[DD-r²SCAN + one-dimensional multiphonon theory with HSE06 coupling] 4H-carborundum in P6_3mc, Si–H complex (Si_C–H_i), quasi-cubic (k) C site, total magnetic moment 0 μB for q = +1 and 1 μB for q = 0, metastable configuration for q = 0 (remark: one charge is never the lowest (negative U); such values missed their lab check badly, and real capture can be far faster): direct multiphonon capture cross-section at 300 K (electron capture at charge +1) = 3.7e-15 cm²
[r²SCAN+rVV10] a single Ga adatom on monolayer MoTe2: distance to the nearest Te atom (at the easiest hop's saddle) = 3.05 Å, height above the clean surface's outermost atom (at the easiest hop's saddle) = 2.31 Å, Bader charge (at the easiest hop's saddle) = 0.39 e, magnitude of its Hirshfeld spin moment (at the easiest hop's saddle) = 0.23 μB
[RPBE] single adsorbed tantalum atom on (0001)-oriented cobalt strained 3% in biaxial tension: distance to the nearest Co atom (at its lowest site) = 2.28 Å, height above the clean surface's outermost atom (at its lowest site) = 1.65 Å, Bader charge (at its lowest site) = 0.66 e, magnitude of its Hirshfeld spin moment (at its lowest site) = 0.80 μB, energy in the hcp hollow less that in the fcc hollow = -0.299 eV
[PBEsol ΔSCF on r²SCAN+rVV10 geometries] clean Ir(111) surface, surface Ir atom (bonded to 9 Ir, and to Hf of the adsorbate; level with the adsorbate-free surface's top heavy atom; one of 2 alike) beside intact adsorbed Hf(NEtMe)4, at a coverage of 0.63/nm² (remark: its lab check passed, but had no case like this): core-level Ir 4f7/2 binding energy (from the Fermi level, calibrated to one measured line) = 60.26 eV, core-level Ir 4f7/2 binding-energy shift (relative to the substrate's own line) = -0.54 eV
[r²SCAN+rVV10] α-cristobalite SiO2(101) with 4.9 single silanols per nm², band of the antisymmetric N-C stretch of CH2 bonded to C and N (mixed with the rock of CH3 bonded to C; rock of CH2 bonded to C and N; one mode per cell) at the reacting site after the step O-SiMe3* + SiH2(NEt2)2 → O-SiH2(NEt2)* + SiMe3(NEt2) (earlier: SiMe3(NMe2) binds at O-H and loses NMe2 as HNMe2), 1.6 nm² cell (remark: the product may have lower forms): mean length of the stretching bonds = 1.479 Å, Cartesian force constant between the bond's two atoms (along the bond) = 16.7 eV/Å², share of the named motion in the band = 38 %
[RPBE//r²SCAN+rVV10] α-AlF3(01-12) at the hexacoordinated surface site, reaction Al(hfac)* + 2 F* → Al vacancy + AlF2(hfac)(g) at a top Al atom (originally bonded to 6 F), surface area of 1.92 nm² per cell (remark: not checked against measurements): desorption energy of the etch product = 2.29 eV
[r²SCAN ΔSCF on HSE06 geometries] amorphous SiO2 with an orthorhombic Hf0.5Zr0.5O2(100) overlayer, Si atom (bonded to 4 O at 1.58 to 1.69 Å; 6.6 Å from the defect's centre; 0.9 Å into the amorphous SiO2 from the interface) at an O vacancy with added H (charge +3; 1.4 Å into the amorphous SiO2 from the interface) in a stack (remark: atoms' shifts narrowly missed their lab check; one small model of the interface; the alloy is an ordered stand-in; includes a wider rearrangement of the stack; atoms move off their sites; the passivant doesn't stay bonded at the defect; the frozen core made Si's shifts 12% too large in test molecules): core-level Si 2p binding-energy shift (relative to the mean line inside the amorphous SiO2 without the defect) = 0.60 eV
[r2SCAN] gallium monoarsenide in F-43m, ordered substitutional alloy with Al occupying 1/8 of the Ga sites, F-43m Ga7AlAs8 cell, zero net charge, (111)[11-2] shear deformation with all other strains free to relax: strain energy (at 1.4% shear strain) = 0.6 meV/atom, strain energy (at 3.5% shear strain) = 3.3 meV/atom, strain energy (at 7% shear strain) = 12.7 meV/atom, strain energy (at 10.5% shear strain) = 27.5 meV/atom, strain energy (at 14% shear strain) = 46.9 meV/atom, strain energy (at 17.5% shear strain) = 70.2 meV/atom